Q: What does vdW-DF3-opt2 give for SnPb2STe2 (P3m1, #156)?
A: The E_f is -0.44 eV per atom.

Q: What does LAK give for Ti2ZrN (C2/m, #12)?
A: The average DOS within approximately ±0.4 eV of the Fermi level is 0.514 states/eV per atom.

Task: estimate the PET-OMat-S (machine-learned potential) result for SnGe (C2/m) (at 4 GPa).
Answer: lowest optical phonon frequency at Γ (imaginary shown as negative) 32.91 cm^-1

Task: estimate the MACE-MPA-0+D3(BJ) (machine-learned potential) result for trirutile Ta2MgO6 (+1.6% axial strain in the [110] direction).
Answer: strain energy E_s 3.128 meV per atom and axial stress under uniaxial loading (tensile positive) 5.339 GPa

Q: What does DFT-PBEsol give for SrO2 (I4/mmm, #139)?
A: The orientationally averaged electronic relative permittivity ε_r,∞ is 3.368, the directionally averaged long-wavelength refractive index is 1.835 and the Δn (n_e − n_o) is 0.066.

Q: What does DFT-HSE06 give for YZr2Al (P4/mmm)?
A: The bulk modulus K is 80 GPa.

Q: What does DFT (LDA) give for ordered InAs0.8Sb0.2 (R3m, #160) (remark: doubtful: it includes the strain energy of another functional's geometry)?
A: The E_f is -0.15 eV per atom.

Task: estimate the DFT-PBEsol result for PbSn2Si (R3m, #160) (fixed Sn2GeSi cell).
Answer: average DOS within approximately ±0.2 eV of the Fermi level 0.207 states/eV per atom